{"formula": "monoclinic V3Ti2C4", "sg": "C2/m", "xc": "r2SCAN meta-GGA", "reflectance at 450 nm [%]": 45, "reflectance at 550 nm [%]": 48, "reflectance at 633 nm [%]": 51, "reflectance at 650 nm [%]": 51}
{"formula": "hexagonal ZnRhY", "sg": "P-62m", "xc": "r2SCAN meta-GGA", "hyperbolic bandwidth [eV]": 0.00, "mean interband ε″ (800–2500 nm)": 43}